compound, space group, method, result
InHfF5, Immm, r2SCAN+rVV10, hole mass (along a) 2.4 m_e; hole mass (along c) 13 m_e; hole mass (along b) 14 m_e
Cl5MnRbZn, C2/c, r2SCAN+U+rVV10, hole mass (at 2° from c) 2.4 m_e; hole mass (at 2° from the normal to the bc plane) 35 m_e; hole mass (along b) 43 m_e
C5H4INO, Pna21, r2SCAN+rVV10, hole mass (along c) 4.4 m_e; hole mass (along a) 20 m_e
Al2H8KNa, R-3m, r²SCAN, hole mass (in the ab plane) 1.4 m_e; hole mass (along c) 3.1 m_e
Ca5MnO6, C2/m, r2SCAN+U, hole mass (along b) 3.9 m_e
CoF6Pt, R-3, r2SCAN+U, hole mass (in the ab plane) 12 m_e; hole mass (along c) 7.5 m_e
HfO8PbV2, P-3m1, r²SCAN, hole mass (in the ab plane) 2.6 m_e; hole mass (along c) 1.2 m_e
Br2Cl4Cs2Ru, I4/mmm, r2SCAN+rVV10, hole mass (in the ab plane) 6.4 m_e; hole mass (along c) 4.8 m_e
Br3CsGa, P21/c, r2SCAN+rVV10, hole mass (along b) 1.7 m_e; hole mass (along c) 13 m_e
NaNi2(SeO4)2(OH)·H2O, Cm, r2SCAN+U, hole mass (at 7° from a) 14 m_e; hole mass (along b) 16 m_e
ZnTiO3, R-3c, r²SCAN, hole mass (in the ab plane) 1.6 m_e; hole mass (along c) 2.7 m_e
MgO3Sn, R3c, r²SCAN, hole mass (in the ab plane) 3.0 m_e; hole mass (along c) 2.9 m_e